Calculated properties

Within harmonic transition-state theory on RPBE//rev-vdW-DF2, the reaction Ir(CH2CHCHCH2)(Cp)* → Ir(CH2CHCCH2)(Cp)* + H* on Ir(211) precovered with 7.7 O per nm² (surface cell area 1.82 nm²) (remark: the barrier may be too high, as the path starts above the reactants' lowest state; may be too fast, as any rise to the separated fragments isn't counted; the reactant is unbound in this method, so this means little) is found to have a log₁₀ of the forward rate constant k_f (s⁻¹) at 200 °C of -0.6, a log₁₀ of the forward rate constant k_f (s⁻¹) at 300 °C of 1.8 and a log₁₀ of the forward rate constant k_f (s⁻¹) at 400 °C of 3.4.
MoO₂I₂* → MoOI₂* + O* on Mo(321) already carrying 5.4 × 10¹⁴ Si adatoms/cm² (surface cell area 1.11 nm²) was studied in harmonic transition-state theory on rev-vdW-DF2 (remark: this method missed its lab check on clean surfaces' barriers; it may split as it lands; may be too fast, as any rise to the separated fragments isn't counted), where its log₁₀ of the forward rate constant k_f (s⁻¹) at 200 °C equals 9.2, its log₁₀ of the forward rate constant k_f (s⁻¹) at 300 °C equals 9.8 and its log₁₀ of the forward rate constant k_f (s⁻¹) at 400 °C equals 10.3.
Within harmonic transition-state theory on optB88-vdW//rev-vdW-DF2, CH₃OH(ads) → CH₃O(ads) + H(ads) on Ru(101̄5) at a C₂H₅ precoverage of 5.9 nm⁻² (surface cell area 1.35 nm²) (remark: the same calculation in rev-vdW-DF2 missed its lab check on clean surfaces' barriers; the layer has a lower arrangement that the search missed; the search may have missed a lower arrangement of the layer) is found to have a log₁₀ of the forward rate constant k_f (s⁻¹) at 200 °C of 8.5, a log₁₀ of the forward rate constant k_f (s⁻¹) at 300 °C of 9.2 and a log₁₀ of the forward rate constant k_f (s⁻¹) at 400 °C of 9.8.
Within harmonic transition-state theory on rev-vdW-DF2, the reaction between surface-bound AlCl and H that leaves Al and HCl adsorbed on the (100) plane of rhodium (remark: this method missed its lab check on barriers; freeing the products takes more than this barrier; only an estimate, as no saddle converged; a reactant or product has no intact minimum) is found to have a log10 of the forward rate constant in s⁻¹ at 200 °C, per site at unit coverages of -6.4, a log10 of the forward rate constant in s⁻¹ at 300 °C, per site at unit coverages of -3.0 and a log10 of the forward rate constant in s⁻¹ at 400 °C, per site at unit coverages of -0.6.
Within harmonic transition-state theory on rev-vdW-DF2, the reaction Co(CO)3(NO)* → Co(CO)3* + NO* on Si-terminated CoSi2(111) precovered with 5.4 I per nm² (1.12 nm² cell) (remark: this method missed its lab check on clean surfaces' barriers; only an estimate, as no saddle converged; may be too fast, as any rise to the separated fragments isn't counted) is found to have a log₁₀ of the forward rate constant k_f (s⁻¹) at 200 °C of -0.9, a log₁₀ of the forward rate constant k_f (s⁻¹) at 300 °C of 1.3, a log₁₀ of the forward rate constant k_f (s⁻¹) at 400 °C of 2.8 and a common logarithm of the reaction probability per surface collision from the gas phase at 300 °C, layer blocking not included of -13.1.